Calculated properties

polar orthorhombic Hf0.25Zr0.75O2 (space group 29) with cation-site La at 6.25% and compensating O vacancies on 1.56% of the O sublattice, cell relaxed to zero stress, single Zr23Hf7La2O63 SQS, all units switched together through Pbcm, oxygen penetrating the cation planes; r²SCAN+rVV10; transition-state cell volume normalised by the number of cation sites: 33.68 Å3; theoretical E_gap (at the transition state): 4.0 eV
θ-TaN in P-6m2, Ag migration by the vacancy mechanism, path: the lowest for long-range travel within one plane, on Ta's site, paired with a vacancy of Ta; GGA-PBEsol (remark: not checked against measurements); lowest principal component of the activation elastic dipole tensor, transition state minus the orientation average of the ground state (positive if the crystal expands): -5.0 eV; middle eigenvalue of ΔP = P_saddle − ⟨P_ground state⟩, with ⟨ ⟩ the average over orientations (positive for lattice expansion): -2.5 eV; ΔP_max, largest principal elastic dipole of the transition state after subtracting the orientation-averaged ground-state dipole (positive for dilatation of the crystal): 10.7 eV
gaseous Mo(O)Me, name: methyloxomolybdenum; G0W0@ωB97X-D3(BJ)//ωB97X-D3(BJ) (remark: not checked against measurements); BE of occupied level 13 (levels counted from the highest, degeneracies grouped): 21.9 eV; BE of occupied level 14 (levels counted from the highest, degeneracies grouped): 27.6 eV
O vacancy with 2 added F near the interface of Al2O3 on As-terminated GaAs(001), 1.8 Å deep in a-Al2O3 from interface 1 (top As-terminated (001) surface of GaAs); HSE06 (remark: one site in one model); net spin moment, q = 0: 0.00 Bohr magnetons
non-crystalline In–Ga–Zn oxide with [In]:[Ga]:[Zn] = 1:4:1, Ga atom (neighbours O at 1.91, 1.96 and 1.96 Å; H at 1.67 Å; nearest metal Ga at 2.64 Å; 1.67 Å from the defect) at an O vacancy with one H 2.2 Å away (charge 0; as H on metal; the missing O was bonded to 3 Ga; the metals nearest to the vacant site are Ga at 1.6 Å, Ga at 1.7 Å, Ga at 2.4 Å, Ga at 3.7 Å and Ga at 3.7 Å); LAK on r²SCAN geometries (remark: not checked against measurements; a learned potential made the glass; the isotropic part lacks core polarization; this form is never the stable one in HSE06); ⁶⁹Ga Fermi-contact hyperfine constant: -185 MHz; smallest-magnitude principal value of the ⁶⁹Ga hyperfine tensor: -67.0 MHz; ⁶⁹Ga hyperfine principal value (intermediate in magnitude): -243 MHz; gallium-69 principal hyperfine parameter A of largest magnitude: -244 MHz
Mo in Im-3m, Cu-Cu pair (Cu on Mo's site), 108-site supercell, 2.66 Å apart, on lattice sites 2.73 Å apart, sharing no host neighbours; r²SCAN (remark: this method missed its lab check on indium's pairs in Cu and Ag); binding energy of the complex (positive if association is favoured): 0.235 eV
Ge(100)-(2×1), with one H on each dimer atom, N atom (in C6H14N; bonded to 2 C, and to Ge of the surface) of the adsorbed product of the step Ge-H* + SiH3(NiPr2) → Ge-NiPr2* + SiH4, coverage 0.78 per nm²; HSE06 ΔSCF on r²SCAN+rVV10 geometries (remark: the product may have lower forms); binding energy Eb of the nitrogen 1s level with respect to the vacuum level of the surface without adsorbates (calibrated to one measured line): 402.04 eV
AlN with dual cation substitution by Ca (4.17%) and Sn (4.17%) in the layered-hexagonal (h-BN-type) phase, layers held planar, stress-free, Al44Ca2Sn2N48 SQS supercell, one configuration; LDA (remark: not checked against measurements); relative energy (wurtzite phase = 0): 194.7 meV per formula unit
Cl-adsorbed Ta(110) (θ = 4.3 Cl/nm², initially adsorbate-free surface), 0.92 nm² slab cell; r²SCAN+rVV10 (remark: from a provisional projection); average back-bond ICOHP to Ta before surface modification (bonds that stay intact, surface Ta that receives 1 added Cl): -2.38 eV; ICOHP_avg,after of retained Ta–Ta back bonds for surface Ta coordinated by 1 added Cl: -2.30 eV
monoclinic HfO2 in P21/c, Sn on Hf's site next to Ti on Hf's site, charge -1, spin 1/2, about C1 symmetry, nucleus: Ti with 7 O at 2.02 to 2.28 Å, part of the defect and with the most spin; PBEsol on HSE06 geometries; Voronoi spin population of the atom: 0.790 electrons
heavily bismuth-doped β-Ga2O3 (C2/m) with dopants occupying 4.17% of the gallium sites (1.6×10²¹ atoms/cm³), neutral dopant in a periodic supercell, site coordinated by 6 O, undoped r2SCAN lattice parameters, Cs site symmetry, without SOC; TASK on r²SCAN geometries (remark: not checked against measurements); theoretical VBM-referenced mean energy of the in-gap impurity band (IB): 1.46 eV; theoretical lower edge of the in-gap impurity band relative to the VBM: 1.27 eV; theoretical upper edge of the in-gap impurity band relative to the VBM: 1.53 eV; occupancy of the in-gap impurity band: 100 %; projection of the in-gap impurity band onto the Bi atom: 28 %; weight of the in-gap impurity band on the neighbors of Bi: 61 %
surface decomposition of CH3CHNCH3* to CH3CNCH3* + H* on the Al termination of Ni2Al3(10-11); harmonic transition-state theory on optB88-vdW//rev-vdW-DF2 (remark: the same calculation in rev-vdW-DF2 missed its lab check on barriers); base-10 logarithm of the forward reaction rate constant in s⁻¹ at 200 °C: 8.7; base-10 logarithm of the forward reaction rate constant in s⁻¹ at 300 °C: 9.5; base-10 logarithm of the forward reaction rate constant in s⁻¹ at 400 °C: 10.1; log10 of the reverse rate constant in s⁻¹ at 300 °C, per site at unit coverages: 8.2; log10 of the reactive uptake coefficient per gas-surface collision at T = 300 °C: 0.0
the gas-phase insertion Pt(MeCp)(CH3)3 + SiF2 → Pt(SiF2CH3)(MeCp)(CH3)2; transition-state theory with Eckart tunneling on PBE0-D3(BJ)//ωB97X-D3(BJ) (remark: the same calculation in ωB97M-V missed its lab check on rates; a far lower saddle may exist; may be far slower at low pressure); log10 of the high-pressure-limit rate constant (cm³ molecule⁻¹ s⁻¹) at 100 °C: -28.7; log10 of the high-pressure-limit rate constant (cm³ molecule⁻¹ s⁻¹) at 200 °C: -25.9; log10 of the high-pressure-limit rate constant (cm³ molecule⁻¹ s⁻¹) at 300 °C: -24.0; log10 of the high-pressure-limit rate constant (cm³ molecule⁻¹ s⁻¹) at 400 °C: -22.6
gas-phase dissociation Pt(OH)(acac)⁻ → Pt(OH) + acac⁻, acac: acetylacetonato; ωB97M-V//ωB97X-D3(BJ) (remark: not checked against measurements); ΔE of dissociation at 0 K: 2.32 eV
interstitial Mn in fluorinated silica glass (SiOF) containing 7% F, q = 0, average of the lowest-energy sites of the cells; PBEsol on r²SCAN geometries (remark: not checked against measurements; the glass is a bond-switching model); solution energy with respect to elemental bulk Mn: 3.13 eV; solution energy relative to an isolated Mn atom: -1.42 eV
pristine Ru(0001), band of the antisymmetric Mo-F stretch of F bonded to Mo and Ru (mixed with the Ru-F stretch of F bonded to Mo and Ru; skeletal bend at Mo bonded to five F and three Ru; the lower in wavenumber of 2 such; one mode per cell) at the reacting site after the step MoF6 → MoF5* + F*, 1.0 nm² per periodic cell; r²SCAN+rVV10 (remark: the product may have lower forms); mean bond length ⟨r⟩ of the stretching bonds: 2.105 angstrom; axial component of the bond's Cartesian interatomic force constant: 3.8 eV/Å²; weight of the assigned motion in the band: 39 %